Computed values

With r²SCAN+DMFT at 600 K with a fixed double counting, we obtain for Co2 Ge2 K1 (space group No. 139) (double counting: fixed, bands: r2scan, kelvin: 600) a magnetic-ion character at the poorer band edge in DMFT, set to 0 if gapless or if a wide band determines the gap of 0.00 %.

With PBEsol+DMFT at 600 K, we obtain for Cr1 Hf31 N16 (space group No. 6) (double counting: following, bands: pbesol, kelvin: 600) a magnetic-ion character at the poorer band edge in DMFT, set to 0 if gapless or if a wide band determines the gap of 0.00 %.

With PBEsol+DMFT at 600 K with J = 0.77 eV, we obtain for cubic SrCrO3 (j: 0.77, double counting: following, bands: pbesol, kelvin: 600) a magnetic-ion character at the poorer band edge in DMFT, set to 0 if gapless or if a wide band determines the gap of 0.00 %.

With r²SCAN+DMFT at 600 K with a fixed double counting, we obtain for Fe3 Ga14 La2 (space group No. 107) (double counting: fixed, bands: r2scan, kelvin: 600) a magnetic-ion character at the poorer band edge in DMFT, set to 0 if gapless or if a wide band determines the gap of 0.00 %.